With PBEsol, we obtain for calcite-type ScBO3 a static dielectric constant of 14.4. With PBE, we obtain for CuMnP (P4/nmm) (+1.2% uniaxial strain along [100]) a volume of 12.6 Å³ per atom. With PBEsol, we obtain for rhombohedral Mg6SSe5 (R3) (remark: without LO-TO splitting) a highest zone-center phonon of 317 cm⁻¹. Calculations on tetragonal Y2O2Te (I4/mmm) with PBE yield a computed band gap of 1.05 eV. With PBEsol, we obtain for Ni2AlO4 (Fd-3m) (remark: doubtful) a density of states within about 0.4 eV of the Fermi level of 0.509 states/eV per atom. With AM05, we obtain for trigonal PbSiCSn (P3m1) (remark: doubtful) a mean Fermi velocity of 7.269 10⁵ m/s. Calculations on triclinic Ti2CuMnY4O12 (P-1) (ε_biax = -4.5% in the (001) plane, all other strains zero) with MACE-MPA-0 (machine-learned potential) yield an energy relative to the unstrained cell of 57.41 meV/atom and a mean in-plane stress, positive in tension of -18.57 GPa. With PET-OMat-S (machine-learned potential), we obtain for trigonal ZrSiC2 (P3m1) (remark: without LO-TO splitting) a highest zone-center phonon of 811 cm⁻¹.